Within binary-encounter-Bethe (BEB) theory on Hartree-Fock orbitals with an ωB97M-V threshold, gaseous C2H (name: ethynyl radical) (remark: not checked against measurements) is found to have a total cross section for ionization by electron impact at 100 eV of 3.80 Å², a total cross section for ionization by electron impact at 200 eV of 3.01 Å², a total cross section for ionization by electron impact at 500 eV of 1.76 Å² and a total cross section for ionization by electron impact at 1000 eV of 1.07 Å². the Σ61 (954)[-111] symmetric tilt grain boundary in fcc Ir was studied in PBEsol + Landauer transport (remark: the same calculation in r2SCAN missed its lab check), where its areal resistance equals 0.579 fΩ m², its average reflection probability R equals 53.8 % and its Landauer conductance per unit cross-sectional area equals 0.9290 ×10¹⁵ S/m². Within rev-vdW-DF2, the Ta(CH3)3Cl2* + SiI3* → Ta(CH3)3Cl* + SiClI3* step on the (10-12) surface of TaSi2 with Si termination (remark: this method puts whole depositions too far uphill) is found to have a reaction energy at infinite separation of the adsorbed species of 1.28 eV. Within DFT-r2SCAN, Co at the Cu(111)/Ru(0001) coincidence interface (substituting on the most open Cu site, one solute atom per 0.72 nm², matched at 13:12 surface cells, rotated by 16.1°, Ru strained by -2.7% and -2.7%) (remark: not checked against measurements; an idealized interface, with no sites tried inside the Ru) is found to have an energy of the segregated solute minus that of the solute on a substitutional site in bulk Cu of -0.13 eV. the P21/c monoclinic phase of Hf0.5Zr0.5O2 with Ca dopants on 6.25% of cation sites and Nb co-dopants on 12.5% (zero external stress, random alloy modelled by one Hf13Zr13Nb4Ca2O64 SQS) was studied in r2SCAN+rVV10 (remark: not checked against measurements), where its average ion-clamped dielectric constant ε_∞ equals 4.87. Within r2SCAN+rVV10//rev-vdW-DF2, the reaction CH3C(O)2CHC(CH2)O* → CH3C(O)2CHC(CH)O* + H* on Ru(10-15) (remark: not checked against measurements) is found to have a reaction energy at infinite separation of the adsorbed species of 0.45 eV. The reaction N-H* + MoO2(acac)2 → N-MoO2(acac)* + Hacac (MoO2(acac)2 = bis(acetylacetonato)dioxomolybdenum) on AlN(0001) fully covered by NH2 and NH3 in a 3:1 ratio, one per top Al site (A = 1.00 nm² per cell) was studied in optB88-vdW//r2SCAN+rVV10 (remark: not checked against measurements; the polar slab has an unscreened field), where its net reaction energy with reactants and products at infinite separation and the surface annealed equals -0.05 eV. CH2CCCCH2 on Co/Si-terminated CoSi2(110) was studied in rev-vdW-DF2, where its nearest surface Co distance from adsorbate C equals 2.07 Å, its nearest surface Si distance from adsorbate C equals 1.88 Å, its maximum C-H bond length within the adsorbate equals 1.10 Å and its largest C-C bond length inside the adsorbate equals 1.45 Å. the gas-phase dissociation RhI⁻ → Rh + I⁻ was studied in ωB97M-V//ωB97X-D3(BJ) (remark: not checked against measurements; a ground state's spin is unsure; an atom's spin-orbit lowering may be too small), where its dissociation energy at 0 K equals 1.48 eV. Within PBEsol ΔSCF on r2SCAN+rVV10 geometries, an S atom (bonded to 2 C, and to Ru and Al of the surface) of intact adsorbed thiophene on bare RuAl(110) surface (adsorbate coverage of 1.00 per nm²) (remark: its lab check passed, but had no case like this; at best metastable, as a reacted form is lower) is found to have a S 2p3/2 BE (vs. E_F, one-point calibration to experiment) of 163.19 eV. Within PBEsol ΔSCF on r2SCAN+rVV10 geometries, an O atom (bonded to C, and to Ti of the surface; one of 2 alike) of intact adsorbed W(CO)6 on bare C54-TiSi2(001) (coverage 0.64 per nm²) (remark: its lab check passed, but had no case like this; the thin slab distorts; the surface is metastable, as it has a lower form; at best metastable, as a reacted form is lower) is found to have an O 1s BE (vs. E_F, one-point calibration to experiment) of 530.45 eV. A Si atom (bonded to 3 C and Cl) of intact adsorbed SiMe3Cl on bare amorphous InGaZnO4 (coverage 0.86 per nm²) was studied in HSE06 ΔSCF on r2SCAN+rVV10 geometries (remark: not checked against measurements; one small patch, and a learned potential made the glass; at best metastable, as a reacted form is lower), where its ΔE_B(Si 2p3/2) relative to Si bound to one Cl and 3 C in gaseous (CH3)3SiCl equals 0.62 eV. Within r2SCAN+rVV10, gadolinium- and scandium-doped Pca2_1 Hf0.5Zr0.5O2 with the two dopants on 6.25% and 6.25% of the cation sites respectively and 3.12% of the O sites vacant for charge compensation (fully relaxed, one Hf14Zr14Gd2Sc2O62 SQS, uniform shift-across (SA) switching path through Pbcm, O passing through the cation planes) (remark: the polar phase is strongly distorted) is found to have a mean anion travel with respect to the cation sublattice of 0.798 Å and an effective anion charge averaged over the switching path of -1.99 e. Within r2SCAN+rVV10, the reaction [S]* + HfCp2Cl2 → Cl* + [S]Hf(C5H5)2Cl* (HfCp2Cl2 = dichlorobis(cyclopentadienyl)hafnium) at a full inhibitor layer of butanethiol (bound by BuSH → C4H9* + S* + ½ H2; 2.7 per nm²) on clean (110) facet of W (A = 1.48 nm² per cell) (remark: not checked against measurements; from a constrained structure, not a true saddle) is found to have a transition-state level, with the zero of energy at the separated reactants of 0.46 eV and an energy barrier with respect to the adsorbed state of 1.36 eV. Ba-doped polar orthorhombic ZrO2 (Pca2₁) with Ba on 6.25% of cation sites and charge-compensating vacancies on 3.12% of O sites ((001) thin film under 0% epitaxial strain, equal biaxial, one Zr30Ba2O62 SQS supercell, single-domain, Cartesian 1 along the longest lattice vector of the polar cell, 3 along +P with fluorite as the zero of polarization) was studied in DFT-PBEsol (remark: not checked against measurements), where its elastic constant C44 equals 77 GPa, its elastic constant C55 equals 70 GPa and its elastic constant C66 equals 92 GPa. The etch step (*CH2)2(*O)SiF + HF(g) → (*CH2)2SiF2 + *OH (HF breaking the Si-O back bond; CH2 in place of two of the site's O neighbours) on α-cristobalite SiO2(101) with 4.9 single silanols per nm² (1.63 nm² cell) was studied in HSE06-D3(BJ)//r2SCAN+rVV10 with a CCSD(T) cluster correction (remark: not checked against measurements), where its initial-state adsorption energy E_ad (negative for binding) equals -0.61 eV and its reaction energy from separated reactants to product equals -0.05 eV.